LDA run on perovskite-phase BaZrO3 with 2 niobium substituted for zirconium and 1 barium vacancy for every 8 formula units, lowest-energy arrangement found, stress-free, space group R-3m, pseudocubic axes with a ≤ b ≤ c, single domain at 0 K, clamped strain (remark: not checked against measurements) finished: large-signal permittivity along c over ±1 MV/cm = 74.0, induced polarisation along the c axis at 1 MV/cm = 6.46 μC/cm², volumetric capacitive energy density at 1 MV cm⁻¹ along c = 3.18 J/cm³
r²SCAN+rVV10 with PBEsol's Born charges and ε∞ run on NaCl-type MgO supercell (16 f.u.) with 2 Ga substituting for Mg and 1 Mg vacancy, lowest-energy arrangement found, stress-free, space group I4/mmm, pseudocubic axes with a ≤ b ≤ c, single domain at 0 K, clamped strain (remark: not checked against measurements; r2SCAN+rVV10 misses the rise in permittivity seen in real (Be,Mg)O films) finished: large-signal permittivity along c over ±1 MV/cm = 13.7, induced polarisation along the c axis at 1 MV/cm = 1.13 μC/cm², volumetric capacitive energy density at 1 MV cm⁻¹ along c = 0.56 J/cm³
r²SCAN+rVV10 with PBEsol's Born charges and ε∞ run on PbTiO3 (perovskite, 8 f.u. cell, 6 Zr in place of Ti), one SQS, stress-free, space group Cc, pseudocubic axes a ≤ b ≤ c, single domain at 0 K and fixed strain (remark: not checked against measurements; the cell is polar, so this may be a frozen ferroelectric's response) finished: large-signal permittivity along b over ±1 MV/cm = 129, induced polarization along b at 1 MV/cm (stiffer sense) = 8.15 μC/cm², b-axis energy storage density (ESD) at 1 MV/cm in the stiffer sense = 3.82 J/cm³, b-axis polarization induced by a 1 MV/cm field of the softer polarity = 14.52 μC/cm², charged energy density for a b-axis field of 1 MV/cm with the dielectrically softer polarity = 8.44 J/cm³
r²SCAN+rVV10 with PBEsol's Born charges and ε∞ run on rutile TiO2 with 1 In for Ti and 1 P for Ti in 16 formula units, lowest arrangement found, stress-free, space group Cm, the ideal rutile cell's axes a ≤ b, single domain at 0 K and fixed strain (remark: this method missed its lab check; the cell is polar, so this may be a frozen ferroelectric's response; undoped rutile TiO2 comes out much too soft) finished: large-signal permittivity along c over ±1 MV/cm = 146, field-induced polarisation along c at 1 MV/cm, stiffer sense = 11.60 μC/cm², capacitive energy density on charging to 1 MV/cm along +c or −c, whichever is dielectrically stiffer = 5.60 J/cm³, induced polarization P_ind at E = 1 MV/cm (along c, softer polarity) = 14.06 μC/cm², stored energy density W at E = 1 MV/cm (E ∥ c, softer sense) = 7.18 J/cm³
LDA run on rutile TiO2 with 1 Y for Ti and 1 V for Ti in 16 formula units, lowest arrangement found, stress-free, space group P1, the ideal rutile cell's axes a ≤ b, single domain at 0 K and fixed strain (remark: the same calculation in r2SCAN+rVV10 missed its lab check; the rutile cell can't hold a distortion that may lower it; the cell is polar, so this may be a frozen ferroelectric's response; undoped rutile TiO2 comes out much too soft) finished: large-signal permittivity along c over ±1 MV/cm = 222, field-induced polarisation along c at 1 MV/cm, stiffer sense = 18.62 μC/cm², capacitive energy density on charging to 1 MV/cm along +c or −c, whichever is dielectrically stiffer = 8.34 J/cm³, induced polarization P_ind at E = 1 MV/cm (along c, softer polarity) = 20.45 μC/cm², stored energy density W at E = 1 MV/cm (E ∥ c, softer sense) = 9.02 J/cm³